crystal; system; theory; remark; result
bare Cu(111) slab; N atom (bonded to N and C, and to Cu of the surface) of intact adsorbed benzotriazole, coverage 1.14 per nm²; PBEsol ΔSCF on r2SCAN+rVV10 geometries; its lab check passed, but had no case like this; EB(N 1s) (EF = 0, calibrated to one experimental line) 399.56 eV
bare Si(100) in the p(2×2) buckled-dimer reconstruction; N atom (bonded to H and 2 C, and to Si of the surface) of intact adsorbed HNEtMe, coverage 0.85 per nm²; HSE06 ΔSCF on r2SCAN+rVV10 geometries; -; N 1s core-electron binding energy (CEBE) from the adsorbate-free substrate's vacuum level on a scale anchored to one measured line 406.23 eV